DFT results

r²SCAN+rVV10 gives Pt₄Ge₃As₂Te₃ (R3) a net magnetic moment of 0.00 μB/atom.